Calculated properties

formula, symmetry, functional, remark, result
ZnAlAsS, R3m, HSE06, -, "minimum vertical separation between the two lowest conduction bands near the CBM (HSE06, up to 5 eV) 1.35 eV"
Ag2In2GeS6, Cc, "AMSET without the carriers' screening of phonons (r2SCAN's bands fitted to HSE06's, with spin-orbit coupling)", -, "fraction of electron scattering due to polar phonons in the pure crystal at 600 K 98 %; thermoelectric power factor (PF) anisotropy ratio, best/worst axis, with electron doping optimised for the best axis (AMSET, T = 600 K) 1.3; n-type PF_max at 600 K (AMSET, best axis) 3.6 μW/(cm K²); electrical conductivity σ calculated with AMSET for 10¹⁹ cm⁻³ electron doping at 600 K 53 S/cm; electron mobility at n = 10¹⁹ cm⁻³ and 600 K (AMSET) 33 cm2/V·s"
Sc3Ni4Ge4, Immm, r2SCAN, -, atomic volume 14.9 Å³ per atom
SrSmFeO4, "I4mm, no. 107", HSE06, 4f moments left out, magnetic moment 0.00 μ_B/atom